r²SCAN gives Zr3N4 in Pnma a calculated Kane energy of the transition across the least direct gap of 0.00 eV.

r²SCAN predicts that BaZn2O3 in Immm (gap: HSE06, wavelength: 589, thickness: 500) has a calculated Kane energy of the transition across the least direct gap of 1.84 eV.

r2SCAN+D4 gives YSb3Te6 in R3m a calculated Kane energy of the transition across the least direct gap of 0.58 eV.

r2SCAN+U+rVV10 gives Rb3Mo2Br9 in P63/mmc a calculated Kane energy of the transition across the least direct gap of 0.00 eV and a calculated height of the onset of absorption above the band gap of 0.31 eV.

r²SCAN predicts that In2AlN3 in Cmc21 (gap: G0W0, wavelength: 589, thickness: 500) has a calculated Kane energy of the transition across the least direct gap of 5.44 eV.

r2SCAN+rVV10 predicts that ZnAlAsS in R3m (gap: HSE06, wavelength: 589, thickness: 500) has a calculated Kane energy of the transition across the least direct gap of 1.35 eV.

r²SCAN predicts that monoclinic InTaO4 has a calculated Kane energy of the transition across the least direct gap of 0.19 eV.

r²SCAN gives TiGeO4 in I41md a calculated Kane energy of the transition across the least direct gap of 0.00 eV.